Task: estimate the r2SCAN+rVV10 result for a wurtzite GaN(0001) thin-film capacitor with its top and bottom Au(111) electrodes shorted together (8-cation-layer film, fcc Au electrodes strained to the film's lattice, monodomain, sharp interfaces) (remark: not checked against measurements).
Answer: bulk-normalized out-of-plane polarization at the film's midplane 98 %

Q: What does ωB97X-D3(BJ) give for the gas-phase conversion of BCl3 to BCl2OCH(CH3)2 via protonolysis by CH3CH(CH3)OH with release of HCl?
A: The distance between the B and Cl atoms of the reacting bond in the first reactant is 1.74 angstrom, the first-reactant Mayer bond order for the B–Cl bond that undergoes reaction is 1.33, the Hirshfeld stockholder charge of the first reactant's boron atom is 0.16 e, the r(H-O) for the reacting bond of reactant 2 is 0.96 angstrom and the Mayer bond order of the second reactant's reacting hydrogen–oxygen bond is 0.98.

Task: estimate the HSE06 ΔSCF result for the mean line of the regular N atoms inside the amorphous Si3N4 in a stack of Si3N4 on GaN(1-100) (remark: one small model of the interface; includes this model's interface dipole).
Answer: N 1s core-level shift with respect to the mean binding energy in the GaN interior -0.34 eV

Q: What does PBE0-D3(BJ)//ωB97X-D3(BJ) give for gaseous GaCpMe2 (name: (cyclopentadienyl)dimethylgallium) (remark: not checked against measurements)?
A: The vertical IP is 8.19 eV, the adiabatic ionization potential is 7.65 eV, the adiabatic electron affinity (AEA) for forming the rearranged anion is 0.15 eV and the vertical detachment energy (VDE) of the structurally rearranged anion is 1.18 eV.

Q: What does r2SCAN give for the boron–vacancy pair in silicon-I (N↑ − N↓ equivalent to 0 μB at q = +1 and 1 μB at q = 0) (remark: such values missed their lab check)?
A: The ΔE_rel at q = +1, initial geometry q = 0 is 0.13 eV, the Huang–Rhys factor S for relaxation in charge state +1 from the geometry of charge state 0 is 9.9, the ħΩ (charge +1, +1/0 configuration coordinate) is 13 meV, the ΔE_rel at q = 0, initial geometry q = +1 is 0.14 eV, the Huang–Rhys factor S for relaxation in charge state 0 from the geometry of charge state +1 is 12 and the ħΩ (charge 0, +1/0 configuration coordinate) is 12 meV.

Task: estimate the LAK on r2SCAN geometries result for an O atom (bonded to 3 In and 1 Zn; 3.09 Å from the defect) at an O vacancy (charge +2; the missing O was bonded to 3 In; nearest metals In at 2.5 Å, In at 2.5 Å, In at 2.5 Å, In at 3.3 Å and Zn at 3.4 Å) in amorphous In-Ga-Zn oxide (In:Ga:Zn = 2:1:2) (remark: such values missed their lab check; a learned potential made the glass; includes a lasting rearrangement of the glass).
Answer: ¹⁷O quadrupolar coupling constant C_Q 1.80 MHz

Q: What does transition-state theory on ωB97M-V//r2SCAN+rVV10 give for the reaction O-H* + SiMe3(NMe2) → O-SiMe3* + HNMe2 (SiMe3(NMe2) = (dimethylamino)trimethylsilane) on a-SiO2 in the dried state (surface concentration of free OH: 1.4/nm²) with Si sites that are strained and exposed (surface cell area 1.45 nm², p = 10 Pa) (remark: r2SCAN+rVV10 missed its lab check on sticking probabilities; one patch of a glass that a learned potential made; the slab has a lower form; with estimated vibrations)?
A: The decadic logarithm of the rate coefficient in s⁻¹ for reaction out of the adsorbed state at 250 °C is 0.8.

Q: What does r2SCAN+rVV10 give for the reaction H* + H* → H2(g) (recombinative desorption) at neighbouring atoms of two dimers in one row (Ge-H and Ge-H) on H-covered Ge(001) 2×1 with one C atom bonded to the first atom as its dimer partner (2.56 nm² surface cell) (remark: not checked against measurements)?
A: The reaction energy with products at infinite separation is 1.62 eV, the reaction energy with products still adsorbed is 1.54 eV and the energy cost of desorbing the gaseous product from the surface is 0.08 eV.

Q: What does r2SCAN+rVV10 give for a Ti atom (in Cl2Ti; bonded to 2 Cl, and to 3 O of the surface) of the adsorbed product of the step O-H* + O-TiCl3* → (O)2TiCl2* + HCl (earlier: TiCl4 binds at O-H and loses Cl as HCl) on hydroxylated α-Al2O3(0001) (15.3 bridging OH/nm²) (surface concentration Γ = 0.73 nm⁻²) (remark: the product may have lower forms)?
A: The d(Ti–Cl) is 2.31 angstrom, the length of the shortest bond from titanium to surface oxygen is 1.74 angstrom, the longest Ti–O bond length to the surface is 2.16 angstrom and the vertical position with respect to the top non-H surface atom prior to adsorption is 1.2 angstrom.

Q: What does r2SCAN + SOC + a Boltzmann size-effect model give for gamma-MoNi3 (averaged over crystallographic orientations, no grain boundaries, Fuchs-Sondheimer p = 0, b > a) (remark: not checked against measurements; its bulk resistivity comes from a calculation that missed its lab check)?
A: The resistivity of a 5 nm wide square wire at 295 K is 83.5 micro-ohm cm, the resistivity of a 10 nm wide square wire at 295 K is 60.5 micro-ohm cm, the resistivity of a 20 nm wide square wire at 295 K is 49.2 micro-ohm cm and the resistivity of a 50 nm wide square wire at 295 K is 42.8 micro-ohm cm.

Q: What does r2SCAN give for H interstitial in amorphous In-Ga-Zn-O (In:Ga:Zn = 5:1:3) (-1 charge, hydroxyl H on an O linked to Zn at 2.02 Å and In at 2.17, 2.54 Å, next O at 1.63 Å from H) (remark: a learned potential made the glass; this method's wavenumbers just missed their lab check)?
A: The O-H stretching frequency in the harmonic approximation is 2903 1/cm, the d(O–H) is 1.007 angstrom and the q_Bader(H) is 0.62 e.

Task: estimate the r2SCAN result for an O atom (bonded to 2 Ga and 1 Zn at 1.83 to 1.93 Å) in InGaZnO4 in a low-density amorphous state at 5.24 g/cm³ (undefected host, quenched structure no. 8) (remark: such values missed their lab check; a learned potential made the glass).
Answer: ¹⁷O quadrupolar coupling constant C_Q 4.39 MHz and asymmetry parameter η of the electric field gradient tensor 0.71

Task: estimate the ωB97M-V//ωB97X-D3(BJ) result for the gas-phase ion-pair formation e⁻ + Ta(OH)2 → Ta(OH)⁺ + OH⁻ + e⁻ (remark: not checked against measurements; a ground state's spin is unsure).
Answer: minimum energy thermochemically required for the reaction at 0 K 11.11 eV

Q: What does rev-vdW-DF2 give for the reaction CH2CHCH* → C2H2* + CH2* on Ni-terminated δ-Ni2Si(100) (axes b < a < c) (remark: the surface itself rearranges)?
A: The C–C separation in the transition state of the bond undergoing scission is 2.06 angstrom, the abs(ν_imag) at the TS, rigid slab is 263 1/cm, the net atomic Bader charges summed over the adsorbate in the transition state is -1.61 e and the ΔE_ZPE‡ for the forward reaction is -0.09 eV.

Q: What does G₀W₀@r2SCAN + r2SCAN relaxation energies give for antimony incorporated on the zirconium sublattice in baddeleyite (zirconia) (remark: the host's gap may be too narrow; not converged with the cell's size; not checked against measurements)?
A: The ε(+1/-1) − E_v is 3.19 eV.

Task: estimate the ωB97M-V//r2SCAN+rVV10 result for the reaction H* + H* → H2(g) (recombinative desorption; both atoms leave one Ge atom) with both atoms from the first of two neighbouring top atoms that aren't dimerised (GeH-H and GeH-H) on Ge(001)-(2×1):H at an in-plane strain of +1.5% (2.64 nm² surface cell) (remark: r2SCAN+rVV10 missed its lab check on barriers).
Answer: activation energy 1.83 eV and reverse activation energy from the adsorbed products 0.69 eV

Task: estimate the PBEsol result for polar o-ZrO2 co-doped on the cation sublattice with La (6.25%) and Nb (6.25%) (no applied stress, one quasirandom Zr28La2Nb2O64 supercell, single-domain homogeneous reversal by way of the T phase (P4_2/nmc)) (remark: not checked against measurements; probably an upper bound).
Answer: ferroelectric switching barrier 23.2 meV per formula unit

Q: What does r2SCAN give for F on O's site in a stack of orthorhombic Hf0.5Zr0.5O2 between TiN(111) electrodes with 5.6 more O per nm² (2.0 Å from the electrode's outer plane at interface 1, at a site bonded to 2 Hf + 3 Ti, 6.3×10¹³ per cm²) (remark: one site in one model; the defect moves or rebonds away from this site)?
A: The Bader electron transfer from the defect to the electrode is 0.37, the shortest bond distance from the F atom, to a neighboring Hf is 2.13 angstrom and the QTAIM atomic charge of F is -0.85 e.

Task: estimate the transition-state theory on rev-vdW-DF2//r2SCAN+rVV10 (no better than guessing on published processes) result for the initial uptake of bis(tert-butylimido)bis(dimethylamido)molybdenum with no inhibitor on clean Cu(111) compared with amorphous SiO2 with an OH density of 4.1 nm⁻² (under 10 Pa of precursor) (remark: this method missed its lab check on sticking probabilities; first steps on ideal surfaces, not a film's selectivity; one patch of a glass that a learned potential made; the limits are for a further step that takes 1 s or no time; the slab has a lower form; this approach missed its lab check on selectivity; uptake on SiO2 may be too high).
Answer: lower bound on log10(r_uptake on Cu(111) / r_uptake on SiO2) at 250 °C -6.1, lower bound on log10(r_uptake on Cu(111) / r_uptake on SiO2) at 350 °C -7.3, upper bound for the uptake rate on Cu(111) relative to that on SiO2, as log10, at 250 °C -4.9 and upper bound for the uptake rate on Cu(111) relative to that on SiO2, as log10, at 350 °C -5.6

Q: What does optB88-vdW//rev-vdW-DF2 give for cyclo[C(CH2)CCHCHCH]* + O* → cyclo[C(CH)CCHCHCH]* + OH* on Pt(111) (remark: not checked against measurements)?
A: The Δ_rE for separately adsorbed species is 0.29 eV.

Q: What does transition-state theory on r2SCAN-D4//PBE0-D3(BJ) give for the gas-phase reaction HfCl3(NEtMe) → HfHCl3 + MeN=CHMe (remark: not checked against measurements; the saddle lies below the separated products)?
A: The log10(k∞/s⁻¹) at 200 °C is -6.5, the log10(k∞/s⁻¹) at 300 °C is -3.1 and the log10(k∞/s⁻¹) at 400 °C is -0.6.

Task: estimate the PBEsol result for CoSi2 (space group Fm-3m) (fluorite-type structure, in compression along [100], other stresses relaxed) (remark: past the first instability in r2SCAN).
Answer: compressive Cauchy stress at a compressive strain of 14% 42.9 GPa, compressive Cauchy stress at a compressive strain of 16% 55.1 GPa, compressive Cauchy stress at a compressive strain of 18% 69.4 GPa, compressive Cauchy stress at a compressive strain of 20% 86.5 GPa, compressive Cauchy stress at a compressive strain of 22% 106.0 GPa and compressive Cauchy stress at a compressive strain of 24% 127.9 GPa

Task: estimate the r2SCAN+rVV10//rev-vdW-DF2 result for the elementary step CCHC(C)CHCCHC* + * → CHCCHC(C)CHC* + C* on Ru(10-11) (remark: the same calculation in rev-vdW-DF2 missed its lab check).
Answer: forward activation barrier from the adsorbed reactant 1.16 eV

Q: What does rev-vdW-DF2 give for the reaction CoCp(CO)2* → CoCp(CO)* + CO* on Co(0001)?
A: The Co-C bond length in the transition state (breaking bond) is 2.24 angstrom, the abs(ν_imag) at the TS, rigid slab is 87 1/cm, the net atomic Bader charges summed over the adsorbate in the transition state is -0.87 e and the ΔE_ZPE‡ for the forward reaction is -0.03 eV.